Calculated properties

* loss of one O atom from adsorbed CHCO to the Ir(100) surface, leaving CHC* and O*: rev-vdW-DF2 (remark: not checked against measurements) reaction energy for separately adsorbed reactants and products -0.01 eV